DFT results

Crystal	Symmetry	Theory	Total magnetic moment per atom [μ_B/atom]
orthorhombic SiSe2	Ibam	r2SCAN+D4	0.0